[r2SCAN+rVV10//rev-vdW-DF2] reaction CoH(PF3)4(g) + 2 SiH2I2(g) → CoSi2(s) + 4 PF3(g) + 1/2 H2(g) + 4 HI(g) (remark: this method missed its lab check, putting depositions too far uphill): reaction energy (electronic) = 4.03 eV, free energy of reaction, ΔGr, at 200 °C and a partial pressure of 1 bar for each gas = -0.10 eV, free energy of reaction, ΔGr, at 300 °C and a partial pressure of 1 bar for each gas = -0.87 eV, free energy of reaction, ΔGr, at 400 °C and a partial pressure of 1 bar for each gas = -1.63 eV
[optB88-vdW//rev-vdW-DF2] reaction Ir(acac)3(g) + 3/4 B2H6(g) → Ir(s) + 3/2 BH2OC(CH3)(CHC(CH3)(O))(g) + 3 C2H4(g) + 3/2 CO2(g), acac: acetylacetonate (remark: this method missed its lab check, putting depositions too far uphill): reaction energy (electronic) = -0.27 eV, free energy of reaction, ΔGr, at 200 °C and a partial pressure of 1 bar for each gas = -3.77 eV, free energy of reaction, ΔGr, at 300 °C and a partial pressure of 1 bar for each gas = -4.45 eV, free energy of reaction, ΔGr, at 400 °C and a partial pressure of 1 bar for each gas = -5.12 eV
[rev-vdW-DF2] the reaction Ti(CH3)2Cp2(g) + Si2H6(g) → TiSi2(s) + 4 CH3CCH(g) + 3 H2(g) (remark: this method missed its lab check, putting depositions too far uphill): reaction energy (electronic) = 5.69 eV, free energy of reaction, ΔGr, at 200 °C and a partial pressure of 1 bar for each gas = 1.75 eV, free energy of reaction, ΔGr, at 300 °C and a partial pressure of 1 bar for each gas = 1.00 eV, free energy of reaction, ΔGr, at 400 °C and a partial pressure of 1 bar for each gas = 0.26 eV
[r2SCAN+rVV10//rev-vdW-DF2] the reaction MoH2Cp2(g) + 5 O2(g) → Mo(s) + 10 CO(g) + 6 H2(g) (remark: this method missed its lab check, putting depositions too far uphill): reaction energy (electronic) = -7.31 eV, free energy of reaction, ΔGr, at 200 °C and a partial pressure of 1 bar for each gas = -15.69 eV, free energy of reaction, ΔGr, at 300 °C and a partial pressure of 1 bar for each gas = -17.16 eV, free energy of reaction, ΔGr, at 400 °C and a partial pressure of 1 bar for each gas = -18.63 eV
[r2SCAN+rVV10//rev-vdW-DF2] reaction 5/2 Zr(CH3O)(MeCp)2(CH3)(g) + Si2Cl6(g) → ZrSi2(s) + 3/2 ZrCl4(g) + 5 cyclo[C(CH2)CHCHCHCH](g) + 5/4 C2H2(g) + 5/2 CO(g) + 35/4 H2(g) (remark: this method missed its lab check, putting depositions too far uphill): reaction energy (electronic) = 20.04 eV, free energy of reaction, ΔGr, at 200 °C and a partial pressure of 1 bar for each gas = 7.46 eV, free energy of reaction, ΔGr, at 300 °C and a partial pressure of 1 bar for each gas = 5.32 eV, free energy of reaction, ΔGr, at 400 °C and a partial pressure of 1 bar for each gas = 3.18 eV
[optB88-vdW//rev-vdW-DF2] reaction Rh(acac)(CO)2(g) + 2 O3(g) → Rh(s) + 3 CO2(g) + 4 CO(g) + 7/2 H2(g), acac: acetylacetonate (remark: this method missed its lab check, putting depositions too far uphill): reaction energy (electronic) = -10.25 eV, free energy of reaction, ΔGr, at 200 °C and a partial pressure of 1 bar for each gas = -15.89 eV, free energy of reaction, ΔGr, at 300 °C and a partial pressure of 1 bar for each gas = -16.89 eV, free energy of reaction, ΔGr, at 400 °C and a partial pressure of 1 bar for each gas = -17.89 eV
[rev-vdW-DF2] reaction Ru(hfac)2(CO)2(g) + SiH(CH3)3(g) → Ru(s) + SiH3OC(CF3)(CHC(CF3)(O))(g) + Hhfac(g) + 3/2 C2H4(g) + 2 CO(g), Hhfac: hexafluoroacetylacetone (enol), hfac: hexafluoroacetylacetonate (remark: this method missed its lab check, putting depositions too far uphill): reaction energy (electronic) = 4.53 eV, free energy of reaction, ΔGr, at 200 °C and a partial pressure of 1 bar for each gas = 1.43 eV, free energy of reaction, ΔGr, at 300 °C and a partial pressure of 1 bar for each gas = 0.85 eV, free energy of reaction, ΔGr, at 400 °C and a partial pressure of 1 bar for each gas = 0.28 eV
[rev-vdW-DF2] reaction 6 AlH3(N(CH3)3)(g) + WCl6(g) → W(s) + 6 AlCl(g) + 6 N(CH3)3(g) + 9 H2(g) (remark: this method missed its lab check, putting depositions too far uphill): reaction energy (electronic) = 3.72 eV, free energy of reaction, ΔGr, at 200 °C and a partial pressure of 1 bar for each gas = -5.91 eV, free energy of reaction, ΔGr, at 300 °C and a partial pressure of 1 bar for each gas = -7.77 eV, free energy of reaction, ΔGr, at 400 °C and a partial pressure of 1 bar for each gas = -9.64 eV
[rev-vdW-DF2] overall reaction MoBr4 (g) + 3SiH3CH3 (g) → MoSi2 (s) + SiBr4 (g) + 3H2 (g) + 3CH4 (g) (remark: this method missed its lab check, putting depositions too far uphill): reaction energy (electronic) = -4.72 eV, free energy of reaction, ΔGr, at 200 °C and a partial pressure of 1 bar for each gas = -5.75 eV, free energy of reaction, ΔGr, at 300 °C and a partial pressure of 1 bar for each gas = -5.97 eV, free energy of reaction, ΔGr, at 400 °C and a partial pressure of 1 bar for each gas = -6.19 eV